Calculated properties

Task: estimate the G₀W₀@r²SCAN (with r²SCAN's spin-orbit coupling added) result for MgZnTe2 (I-42d).
Answer: computed least direct gap by G0W0 with spin-orbit coupling 2.99 eV and computed excess of the least direct gap over the band gap by G0W0 with spin-orbit coupling 0.00 eV